First-principles data

compound  space group  system  theory  result
PbSc2ZrO6  I-42m  -  SevenNet-l3i5 (machine-learned potential)  minimum optical phonon frequency ω_min at the Γ point (imaginary modes negative) -247.2 1/cm
LiCa4GaAs4  Cm  +2.4% uniaxial strain along [001], other dimensions held  PET-OMat-S (machine-learned potential)  minimum optical phonon frequency ω_min at the Γ point (imaginary modes negative) 76.44 1/cm
AlBN2  Pmma  at 1.5 GPa  rev-vdW-DF2  minimum optical phonon frequency ω_min at the Γ point (imaginary modes negative) -81.12 1/cm
RuNiAl3  I4mm  -  PET-OMat-S (machine-learned potential)  minimum optical phonon frequency ω_min at the Γ point (imaginary modes negative) 151.4 1/cm
Cd4Se3Te  P3m1  -3% uniaxial strain along [0001]  GGA-PBEsol  minimum optical phonon frequency ω_min at the Γ point (imaginary modes negative) 22.31 1/cm
InScS3  P63/mmc  -  LDA  minimum optical phonon frequency ω_min at the Γ point (imaginary modes negative) 41.00 1/cm
CoIrAl5  Cm  -  MACE-MPA-0 (machine-learned potential)  minimum optical phonon frequency ω_min at the Γ point (imaginary modes negative) 75.42 1/cm
CuPt-ordered GaAlAs2  R3m  -0.75% uniaxial strain along [0001]  LDA  minimum optical phonon frequency ω_min at the Γ point (imaginary modes negative) 62.81 1/cm
La3YN  Pm-3m  -  GGA-PBE  minimum optical phonon frequency ω_min at the Γ point (imaginary modes negative) 82.24 1/cm
HfNb2MoN4  Cm  -  PET-MAD-S 1.6 (machine-learned potential)  minimum optical phonon frequency ω_min at the Γ point (imaginary modes negative) 137.9 1/cm
B3PAs2  Imm2  +2.4% biaxial strain in the (100) plane, other dimensions held  GGA-PBEsol  minimum optical phonon frequency ω_min at the Γ point (imaginary modes negative) 179.3 1/cm
cubic SrTiO3  -  on the lattice of BaTiO3  GGA-PBE  minimum optical phonon frequency ω_min at the Γ point (imaginary modes negative) -249.4 1/cm
rutile SnO2  -  -  GGA-PBEsol  minimum optical phonon frequency ω_min at the Γ point (imaginary modes negative) 103.6 1/cm
In2GaP2Sb  P3m1  -  PET-MAD-S 1.6+D3(BJ) (machine-learned potential)  minimum optical phonon frequency ω_min at the Γ point (imaginary modes negative) 27.75 1/cm
HfWSi4  F222  -  PET-MAD-S 1.6 (machine-learned potential)  minimum optical phonon frequency ω_min at the Γ point (imaginary modes negative) 123.7 1/cm
PtPd2IrSi4  Pm  -  MACE-MPA-0 (machine-learned potential)  minimum optical phonon frequency ω_min at the Γ point (imaginary modes negative) 65.31 1/cm
AuBr  P42/ncm  -3% uniaxial strain along [100]  vdW-DF-cx  minimum optical phonon frequency ω_min at the Γ point (imaginary modes negative) 11.75 1/cm
Si-III  -  +1% biaxial strain in the (001) plane  SCC-DFTB (tight binding)  minimum optical phonon frequency ω_min at the Γ point (imaginary modes negative) 171.7 1/cm
Ni2PCl  P-4m2  +2% biaxial strain in the (001) plane  WC  minimum optical phonon frequency ω_min at the Γ point (imaginary modes negative) 107.8 1/cm
SnSiO3  Pm-3m  -  GGA-PBE  minimum optical phonon frequency ω_min at the Γ point (imaginary modes negative) -78.96 1/cm; mean clamped-ion dielectric constant 6.850; static refractive index n(0) averaged over directions 2.617; birefringence Δn (n_e − n_o) 0.000
Cd3Hg5S8  P3m1  -  PET-MAD-S 1.6 (machine-learned potential)  minimum optical phonon frequency ω_min at the Γ point (imaginary modes negative) 13.19 1/cm
InBP2  P-4m2  -  rSCAN  minimum optical phonon frequency ω_min at the Γ point (imaginary modes negative) 134.0 1/cm
Ir11Ni  P-6m2  at 6 GPa  GGA-PBE  minimum optical phonon frequency ω_min at the Γ point (imaginary modes negative) 25.35 1/cm
In2TeSe  R3m  -  vdW-DF-C09  minimum optical phonon frequency ω_min at the Γ point (imaginary modes negative) 36.38 1/cm
NbCrCSi  Pmm2  -  MACE-MPA-0 (machine-learned potential)  minimum optical phonon frequency ω_min at the Γ point (imaginary modes negative) 120.4 1/cm
In2GaAsSb2  P3m1  at 1.5 GPa  LDA  minimum optical phonon frequency ω_min at the Γ point (imaginary modes negative) 31.87 1/cm
hcp Al  -  -  PBE+rVV10L  minimum optical phonon frequency ω_min at the Γ point (imaginary modes negative) 132.7 1/cm
Ba2ZrTiO6  Fm-3m  -  GGA-PBEsol  minimum optical phonon frequency ω_min at the Γ point (imaginary modes negative) 109.6 1/cm
HgZn3Se2Te2  Pmm2  +1.5% uniaxial strain along [100]  GGA-PBEsol  minimum optical phonon frequency ω_min at the Γ point (imaginary modes negative) 24.39 1/cm
hexagonal close-packed Zr  -  -  GGA-PBEsol  minimum optical phonon frequency ω_min at the Γ point (imaginary modes negative) 66.58 1/cm
CdZnS2  P3m1  -  SevenNet-l3i5 (machine-learned potential)  minimum optical phonon frequency ω_min at the Γ point (imaginary modes negative) 53.07 1/cm
Cs3Cl2Br  Immm  -3.6% uniaxial strain along [100], other dimensions held  GGA-PBEsol  minimum optical phonon frequency ω_min at the Γ point (imaginary modes negative) 38.10 1/cm; mean clamped-ion dielectric constant 2.611; static refractive index n(0) averaged over directions 1.616